Computed values

At the r2SCAN level, Nb2MoCo (P4/mmm) shows a magnetic moment per atom of 0.33 Bohr magnetons per atom.